Computed values

At the DFT (r2SCAN) level, cubic cesium copper bismuth bromide (Cs2CuBiBr6) (space group #225) shows an electron effective mass of 0.29 m_0.
According to DFT (PBEsol), tetragonal manganese aluminum telluride (MnAl2Te4) (space group #121) (strained +1.8% in shear between [001] and [100]) has an electron effective mass of 0.70 m_0.